Computed values

| Crystal | Space group | Functional | Mean distance between the tin site and the 6 closest atoms [angstrom] |
|---|---|---|---|
| monoclinic HfSnTi2O8 | P2, no. 3 | DFT (PBEsol) | 2.057 |
| monoclinic Sn3SeTe2 | C2/m, no. 12 | r2SCAN meta-GGA | 3.129 |
| monoclinic SnSSe | C2/m, no. 12 | PBE+D3(BJ) | 2.657 |
| monoclinic TiSnTe4 | P2/m, no. 10 | rev-vdW-DF2 | 3.007 |